Q: What does r2SCAN+rVV10 give for RbPrSeS (R3m) (remark: 4f levels left out)?
A: The energy above hull is 4 meV/atom and the density is 4.50 g/cm³.

Q: What does r2SCAN meta-GGA give for LaCuSnS3 (Pnma)?
A: The energy above hull is 59 meV/atom, the cohesive energy is 4.57 eV/atom, the density is 5.21 g/cm³ and the formation energy with spin-orbit coupling is -1.240 eV/atom.

Task: estimate the r2SCAN meta-GGA result for Y2Mo3O12 (C2/c).
Answer: elastic constant (C46) -0.5 GPa

Task: estimate the r2SCAN meta-GGA result for NaBaSc(BO3)2 (R-3).
Answer: electron mass (in the ab plane) 1.6 m_e and electron mass (along c) 22 m_e

Task: estimate the r2SCAN meta-GGA result for Ni3Au2Ga2 (R-3m).
Answer: plasma frequency 5.65 eV, rms Fermi velocity 5.63 ×10⁵ m/s, resistivity times mean free path 8.93 ×10⁻¹⁶ Ω m², lowest plasma frequency 5.20 eV, highest plasma frequency 5.86 eV and resistivity times mean free path along best axis 8.52 ×10⁻¹⁶ Ω m²

Task: estimate the r2SCAN+rVV10 result for YSb3Te6 (P21/m).
Answer: mean Bader charge (Y) 1.82 e, mean Bader charge (Sb) 0.62 e and mean Bader charge (Te) -0.61 e

Task: estimate the r2SCAN meta-GGA result for MgAg12In3 (P4/mmm).
Answer: states at the Fermi level 0.28 per eV per atom

Q: What does r2SCAN+rVV10 shifted to the HSE06 gap give for CsAuPuS3 (Cmcm)?
A: The refractive index at 589 nm (along a) is 2.61, the refractive index at 589 nm (along b) is 2.45 and the refractive index at 589 nm (along c) is 2.56.

Task: estimate the r2SCAN meta-GGA result for CsGeF5 (Imma).
Answer: electron mass (along a) 0.56 m_e, electron mass (along c) 0.80 m_e and electron mass (along b) 0.80 m_e

Q: What does r2SCAN meta-GGA give for Mn3Ga (Fm-3m)?
A: The elastic constant (C11) is 108 GPa, the elastic constant (C12) is 85.4 GPa and the elastic constant (C44) is 91.3 GPa.

Q: What does r2SCAN meta-GGA give for YAuSnS3 (Pnma)?
A: The electrons per atom (filled shells, S 3p) is 4.7 and the band centre from the valence band top (filled shells, S 3p) is -2.98 eV.

Q: What does r2SCAN meta-GGA give for Zn2GeSiAs4 (I-4)?
A: The gap slope with pressure is 36.1 meV/GPa, the calculated gap slope with log volume is -2.64 eV, the calculated least direct gap slope with log volume is -6.69 eV and the hydrostatic bulk modulus is 73.3 GPa.